Within r²SCAN, interphase-boundary diffusion of B along coincidence-matched Cu(111)/N-terminated WC-prototype TaN(0001) (4:3 heterointerface supercell, azimuthal angle 30°, misfit strain of -0.6% and -0.6% accommodated in TaN) (remark: this method missed its lab check; an idealized interface) is found to have a migration barrier of the interstitial B (along [-101]) of 1.14 eV and a migration barrier of the interstitial B (along [1-21]) of 1.14 eV. bulk diffusion of B in fcc Ir was studied in RPBE (remark: the same calculation in r2SCAN missed its lab check), where its migration barrier of the interstitial B equals 2.26 eV.